Calculated properties

Formula & Symmetry & Method & r2SCAN phonon thermal conductivity in the a direction at room temperature from Boltzmann transport theory [W/m-K] & κL along b at room temperature (r2SCAN, phonon BTE) [W/m-K] & Lattice thermal conductivity along the c axis at room temperature (BTE, r2SCAN) [W/m-K] & Λ50 at room temperature (phonon BTE, r2SCAN) [nm] & Isotopically pure average lattice thermal conductivity at room temperature (r2SCAN, BTE) [W/m-K] & r2SCAN BTE 4ph share of heat-carrying phonon scattering at room temperature [%] \\
\hline
fergusonite YTaO4 & C2/c & DFT-r2SCAN & 6.45 & 4.37 & 6.35 & 22.2 & 5.64 & 5.1 \\